Calculated properties

* the aqueous cleavage of the Si-H bond of Si(SiH3)2F-H (a cluster model of silicon) by water (helped by H3PO4), 3 further explicit waters, etchant at 1 mol/L, associative path: LC-ωPBE-D3(BJ)/SMD//B3LYP-D4 (remark: this method missed its lab check; in ωB97M-V/SMD it lies below a neighboring minimum, so is no barrier from that side) ΔG‡(TS2, H transfer) measured from the separated reactants at 25 °C 54.7 kJ/mol
* aqueous cleavage of the Si-Sb bond of SiH2(OH)-SbH2 (a cluster model of antimony-doped silicon) by acid hydrolysis with H3O⁺, 1 M etchant, 3 more waters treated explicitly, associative channel: ωB97M-V/C-PCM//B3LYP-D4 (remark: this method missed its lab check; no saddle was found, so a constrained structure stands in for it; probably too high, as the hydronium must stay beside the bond) ΔG_TS2 relative to the free reactants (Si-O bond forming, T = 25 °C) 125.9 kJ/mol
* the aqueous oxidation of the Si-Si bond of Si(OH)3-SiH2CH3 (a cluster model of carbon-doped silicon) by peracetic acid, 3 further explicit waters, etchant at 1 mol/L, multistep oxidation: ωB97M-V/SMD//B3LYP-D4 (remark: this method missed its lab check; in ωB97M-V/SMD it lies below a neighboring minimum, so is no barrier from that side) ΔG‡(TS2, H transfer) measured from the separated reactants at 25 °C 57.4 kJ/mol
* Ge-O bond-breaking step in wet etching of GeO2 (modeled by the Ge(OH)3-OGe(OH)3 cluster) by liquid water, +2 explicit H2O, pure H2O, associative: LC-ωPBE-D3(BJ)/SMD//B3LYP-D4 (remark: this method missed its lab check; in ωB97M-V/SMD it lies below a neighboring minimum, so is no barrier from that side) ΔG‡ of TS2 (2 H transfers) measured from the separated reactants at 25 °C 59.3 kJ/mol, free-energy change from the separated reactants to the third transition state at 25 °C (breaking of the Ge-O bond and transfer of 2 H) 60.9 kJ/mol
* the aqueous cleavage of the Si-F bond of Si(OH)3-F by water, 2 further explicit waters, in pure water, associative path: ωB97M-V/SMD//B3LYP-D4 (remark: this method missed its lab check; in ωB97M-V/SMD it lies below a neighboring minimum, so is no barrier from that side) ΔG‡ of TS2 (2 H transfers) measured from the separated reactants at 25 °C 63.9 kJ/mol
* the aqueous cleavage of the Si-O bond of Si(OH)F2-OSiH3 (a cluster model of SiO2) by OH⁻, 4 further explicit waters, etchant at 1 mol/L, associative path: r2SCAN-D4/SMD//B3LYP-D4 (remark: this method missed its lab check; in ωB97M-V/SMD it lies below a neighboring minimum, so is no barrier from that side) ΔG‡ of TS2 (2 H transfers) measured from the separated reactants at 25 °C -4.2 kJ/mol
* Zn(OH)(H2O)2-OZn(OH)(H2O)2 + H2PO4⁻ reaction in water (Zn-O cleavage, cluster model of In, Ga, Zn or Sn oxide, e.g. IGZO, ITO), explicit solvation by 3 further H2O, 1 mol dm⁻³ etchant, mechanism in which the metal first coordinates the new ligand: r2SCAN-D4/SMD//B3LYP-D4 (remark: this method missed its lab check; in ωB97M-V/SMD it lies below a neighboring minimum, so is no barrier from that side; includes the metal's uptake of water; the metal may hold too few waters; forms with a further bridge, which can be much lower, were left out) ΔG‡(TS2, H transfer) measured from the separated reactants at 25 °C -47.6 kJ/mol
* the aqueous cleavage of the Si-Si bond of Si(OH)2-Si on an edge of a ten-atom cage cut from silicon and capped with H, as on a (100) face (a cluster model of silicon) by acid hydrolysis with H3O⁺, 3 further explicit waters, etchant at 1 mol/L, direct path with no adduct: r2SCAN-D4/SMD//B3LYP-D4 (remark: this method missed its lab check; in ωB97M-V/SMD it lies below a neighboring minimum, so is no barrier from that side; probably too high, as the hydronium must stay beside the bond) ΔG‡ of TS2 (2 H transfers) measured from the separated reactants at 25 °C 92.7 kJ/mol